PET-OMat-S (machine-learned potential) gives Ca2C3 (space group Pnnm) an atomic volume of 17.4 Å³/atom.

PET-MAD-S 1.6 (machine-learned potential) gives TiSnSe2Te2 (space group C2/m) (remark: doubtful: it relaxed to a cell whose proportions differ from the given one's by over 8%) a formation energy of -0.65 eV/atom.

PBEsol+SOC gives ordered Cs0.5K0.5Br0.5I0.5 (space group R3m) (ε_[0001] = +2%, uniaxial) a calculated smallest direct gap of 3.302 eV.

HSE06 predicts that Ba5Sb2OS (space group P4/mmm) has a formation energy of -1.76 eV/atom.

PBEsol gives LiCaZrAu (space group F-43m) a bulk elastic modulus of 69 GPa.

r²SCAN predicts that CoCuCrS4 (space group P222) (remark: doubtful: it includes the strain energy of another functional's geometry) has a formation energy of -0.51 eV/atom.

PBEsol+SOC gives MnPb (space group P2_13) a magnetic moment of 1.87 Bohr magnetons per atom.

r²SCAN predicts that YZrP2 (space group R-3m) has an atomic volume of 20.4 Å³/atom.

HSE06 gives Y2CoPtB (space group P4/mmm) ((110) biaxial strain, ε = +3%) a minimum optical phonon frequency ω_min at the Γ point (imaginary modes negative) of -64.96 cm^-1.

HSE06+D3(BJ) gives HfZrS3Te (space group P3m1) an atomic volume of 22.9 Å³/atom.

PBEsol gives MgAuP (space group P4/nmm) a minimum optical phonon frequency ω_min at the Γ point (imaginary modes negative) of -106.4 cm^-1.

rVV10 predicts that In3GaTe2SeS (space group Cm) has a minimum optical phonon frequency ω_min at the Γ point (imaginary modes negative) of 35.95 cm^-1.